Calculated properties

We ran PET-OMat-S (machine-learned potential) on Ni4Al3Sn (space group Im-3m) and found that its volume is 13.0 Å³/atom.